## MnSrSiO<sub>5</sub> (space group P-1)
DFT-HSE06 results
calculated band gap: 2.93 eV

## Ca<sub>3</sub>SbBO<sub>3</sub> (space group P6<sub>3</sub>/mmc)
DFT-r2SCAN results
formation energy: -2.60 eV per atom

## Ti16Ru15Sb (space group Fm-3m)
DFT-PBEsol results
shear modulus: 106 GPa
Young's modulus: 274 GPa

## Ba4PtSe3 (space group Pm-3m)
G0W0 with spin-orbit coupling results
calculated band gap: 2.94 eV

## Ba<sub>2</sub>SiS<sub>3</sub>F<sub>2</sub> (space group Pnma), (101) facet
r2SCAN+rVV10 results
surface energy: 0.60 J/m²

## Nb<sub>4</sub>Tl<sub>5</sub>Se<sub>8</sub> (space group Pm)
r2SCAN+rVV10 results
volume: 24.7 Å³ per atom

## Ti2AuN (space group Cmcm), (170) surface
DFT-r2SCAN results
surface energy: 1.83 J/m²

## Be2Ge2SbAs3 (space group C2)
DFT-r2SCAN results
formation energy: -0.16 eV per atom

## TiTa2Sb (space group P4/nmm)
DFT-r2SCAN results
shear modulus: 23 GPa
Young's modulus: 60 GPa

## rock-salt ThP, (100) facet
DFT-r2SCAN results
surface energy: 0.95 J/m²

## ReW<sub>4</sub>Si<sub>10</sub> (space group Immm)
DFT-r2SCAN results
net magnetic moment: 0.00 μB per atom

## Tl2TiF6 (space group C2/m)
DFT-r2SCAN results
net magnetic moment: 0.00 μB per atom

## Y<sub>2</sub>C (space group P-3m1)
DFT-r2SCAN results
net magnetic moment: 0.00 μB per atom

## Hg<sub>2</sub>OCl<sub>2</sub> (space group P-1), (001) facet
band alignment in G0W0 (on r2SCAN's bands) results
ionisation energy by G0W0: 8.72 eV
electron affinity by G0W0: 5.55 eV

## Mn<sub>2</sub>LiSi<sub>2</sub>Te<sub>6</sub> (space group P-31c)
DFT-r2SCAN results
largest atomic moment: 4.38 μB
magnetisation: 0.35 T
size of the spin polarisation at Fermi level: 98 %
lead of parallel spins over the best other order: 49 meV per magnetic atom

## K4RuSb3F24 (space group Pmmm)
PBE0 results
remark: the magnetic order is undecided
largest atomic moment: 1.68 μB
magnetisation: 0.06 T
lead of parallel spins over the best other order: 0.0 meV per magnetic atom

## InSc<sub>2</sub>N (space group P6<sub>3</sub>/mmc)
DFT-r2SCAN results
volume: 17.1 Å³ per atom

## ScRh3Ge2 (space group P-3m1)
DFT-r2SCAN results
net magnetic moment: 0.00 μB per atom

## NiHfW3O12 (space group R-3)
r2SCANh results
volume: 18.4 Å³ per atom

## Sc<sub>24</sub>GeTe<sub>12</sub>S<sub>23</sub> (space group Pmm2)
HSEsol results
formation energy: -1.84 eV per atom

## Mg<sub>4</sub>CuO<sub>5</sub> (space group C2/m)
r2SCAN+U (on a learned potential's structures, which DFT didn't relax again where its forces were small, with any size correction from that potential's own relaxations) results
migration barrier for O by vacancies along the easiest path: 2.13 eV

## In<sub>4</sub>Rh<sub>5</sub>Li (space group C2/m)
DFT-r2SCAN results
volume: 15.8 Å³ per atom

## double perovskite NbLuBa<sub>2</sub>O<sub>6</sub>
DFT (LDA) results
shear modulus: 97 GPa
Young's modulus: 244 GPa

## Ga<sub>2</sub>CaSi<sub>2</sub> (space group P-3m1)
DFT-r2SCAN results
density: 3.75 g/cm³
energy above competing phases: 100 meV/atom
cohesive energy: 3.68 eV/atom
states at Fermi level: 0.15 per eV per atom

## α-quartz-type GaAsO<sub>4</sub> (space group P3<sub>1</sub>21)
DFT-r2SCAN results
shear modulus: 23 GPa
Young's modulus: 57 GPa

## Sc<sub>3</sub>KO<sub>5</sub> (space group Pnma), (100) facet
DFT-r2SCAN results
ionization potential: 5.03 eV

## Zr<sub>3</sub>Sr<sub>2</sub>O<sub>8</sub> (space group C2/m)
DFT-HSE06 results
calculated least direct gap: 5.70 eV

## AlInS<sub>3</sub> (space group Cc), (201) facet
DFT-r2SCAN results
surface energy: 0.40 J/m²

## CdRa<sub>2</sub>O<sub>3</sub> (space group Imm2)
r2SCAN+rVV10 results
calculated band gap: 1.10 eV

## Mg3Hf5O13 (space group P1)
DFT-r2SCAN results
volume: 12.0 Å³ per atom

## Ni10Zn8PbBi2 (space group I4/mmm)
DFT-r2SCAN results
shear modulus: 34 GPa
Young's modulus: 89 GPa

## Mo<sub>13</sub>C<sub>10</sub> (space group Imm2), no spin
DFT-r2SCAN results
density: 8.90 g/cm³
cohesive energy: 6.51 eV/atom
states at Fermi level: 0.356 per eV per atom